First-principles data

At the r2SCAN+rVV10 shifted to the HSE06 gap level, TbTl2KBr6 (space group No. 146) shows a refractive index perpendicular to the c axis at 589 nm of 1.96 and a n_c(589 nm) of 1.92.
According to r2SCAN shifted to the HSE06 gap with spin–orbit coupling, ordered W0.75Mo0.25SeS (space group No. 187) has a refractive index perpendicular to the c axis at 589 nm of 4.69 and a n_c(589 nm) of 3.21.
According to r2SCAN shifted to the HSE06 gap, CaYSe2F (space group P4/nmm) has a refractive index perpendicular to the c axis at 589 nm of 2.44 and a n_c(589 nm) of 2.59.
According to r2SCAN+rVV10 shifted to the HSE06 gap, C20H12CuN2O4 (space group No. 14) has a refractive index (589 nm, 44° from c) of 1.67, a n_b(589 nm) of 1.74 and a 589 nm refractive index along an indicatrix axis inclined at 46° to a of 1.99.
At the r2SCAN+rVV10 shifted to the HSE06 gap level, Ba2Sb3 (space group No. 14) shows a n_b(589 nm) of 3.38, a 589 nm refractive index along an indicatrix axis inclined at 15° to a of 3.51 and a refractive index (589 nm, 16° from c) of 3.93.
According to r2SCAN shifted to the HSE06 gap with spin–orbit coupling, Ca2Bi (space group I4/mmm) has a refractive index perpendicular to the c axis at 589 nm of 3.67 and a n_c(589 nm) of 2.83.
At the r2SCAN+U shifted to the HSE06 gap level, Mo2O13P3 (space group No. 2) shows a refractive index for 589 nm light polarised at an angle of 57° to the b-axis of 1.81, a refractive index for 589 nm light polarised at an angle of 33° to the b-axis of 1.83 and a 589 nm refractive index along an indicatrix axis inclined at 18° to a of 1.99.
At the r2SCAN shifted to the HSE06 gap with spin–orbit coupling level, PaCs2TeI5 (space group No. 107) shows a refractive index perpendicular to the c axis at 589 nm of 2.31 and a n_c(589 nm) of 2.46.
According to r2SCAN+rVV10 shifted to the HSE06 gap, C14H24N6Rb2 (space group No. 2) has a refractive index for 589 nm light polarised at an angle of 28° to the b-axis of 1.64, a 589 nm refractive index along an indicatrix axis inclined at 13° to a of 1.80 and a refractive index (589 nm, 24° from c) of 2.36.
At the r2SCAN+rVV10 shifted to the HSE06 gap level, AgTl3S2 (space group No. 12) shows a 589 nm refractive index along an indicatrix axis inclined at 23° to a of 3.70, a n_b(589 nm) of 3.78 and a refractive index (589 nm, 56° from c) of 4.40.
According to r2SCAN shifted to the HSE06 gap, BaCuF6 (space group P-1) has a refractive index (589 nm, 34° from c) of 2.02, a 589 nm refractive index along an indicatrix axis inclined at 40° to a of 2.19 and a refractive index for 589 nm light polarised at an angle of 39° to the b-axis of 2.65.
According to r2SCAN+U shifted to the HSE06 gap, CrAlNa2F8 (space group No. 65) has a refractive index at 589 nm for light polarized along a of 1.43, a n_b(589 nm) of 1.39 and a n_c(589 nm) of 1.43.
According to r2SCAN+U shifted to the HSE06 gap, Mn2O5P (space group No. 15) has a 589 nm refractive index along an indicatrix axis inclined at 14° to a of 1.91, a n_b(589 nm) of 2.38 and a refractive index (589 nm, 17° from c) of 3.25.
At the r2SCAN shifted to the HSE06 gap level, Rb4P2O7 (space group No. 194) shows a refractive index perpendicular to the c axis at 589 nm of 1.54 and a n_c(589 nm) of 1.53.
At the r2SCAN+rVV10 shifted to the HSE06 gap level, C4H12Cl9NW3 (space group No. 164) shows a refractive index perpendicular to the c axis at 589 nm of 2.26 and a n_c(589 nm) of 2.24.
According to r2SCAN+U shifted to the HSE06 gap, Pb2MoP3O11 (space group No. 14) has a n_b(589 nm) of 1.93, a refractive index n for 589 nm light polarised almost normal to the a–b plane of 1.95 and a 589 nm refractive index along an indicatrix axis inclined at 3° to a of 1.97.
According to r2SCAN+rVV10 shifted to the HSE06 gap, C16H15AgClN3 (space group No. 2) has a refractive index for 589 nm light polarised at an angle of 40° to the b-axis of 1.67, a 589 nm refractive index along an indicatrix axis inclined at 35° to a of 1.88 and a refractive index (589 nm, 46° from c) of 2.11.
According to r2SCAN+rVV10 shifted to the HSE06 gap, Np2ScTl3Te6 (space group No. 12) has a n_b(589 nm) of 3.19, a 589 nm refractive index along an indicatrix axis inclined at 28° to a of 3.56 and a refractive index (589 nm, 11° from c) of 3.66.
According to r2SCAN+rVV10 shifted to the HSE06 gap, C18H14Cl4CuN4O10 (space group No. 2) has a 589 nm refractive index along an indicatrix axis inclined at 48° to a of 1.73, a refractive index (589 nm, 20° from c) of 1.99 and a refractive index for 589 nm light polarised at an angle of 44° to the b-axis of 2.54.
According to r2SCAN+U shifted to the HSE06 gap, FeCuBi2O6 (space group No. 146) has a refractive index perpendicular to the c axis at 589 nm of 3.26 and a n_c(589 nm) of 3.30.
At the r2SCAN+U+rVV10 shifted to the HSE06 gap level, Al2NiCl8 (space group No. 15) shows a refractive index at 589 nm normal to the bc plane of 1.73, a n_b(589 nm) of 1.75 and a n_c(589 nm) of 1.76.
At the r2SCAN+rVV10 shifted to the HSE06 gap level, PaNd2K2Se6 (space group No. 12) shows a refractive index n for 589 nm light polarised normal to (001) of 2.17, a n_b(589 nm) of 2.59 and a refractive index at 589 nm for light polarized along a of 2.59.
According to r2SCAN+rVV10 shifted to the HSE06 gap, Rb2GeBr2F4 (space group No. 139) has a refractive index perpendicular to the c axis at 589 nm of 1.54 and a n_c(589 nm) of 1.65.
At the r2SCAN shifted to the HSE06 gap level, VBaOF5 (space group No. 57) shows a refractive index at 589 nm for light polarized along a of 1.71, a n_b(589 nm) of 1.69 and a n_c(589 nm) of 1.64.